- Ag2NiAl3 (P4/mmm): HSE12s volume 14.9 Å³/atom
- ScZnAg2 (P4mm): r2SCAN+SOC volume 17.7 Å³/atom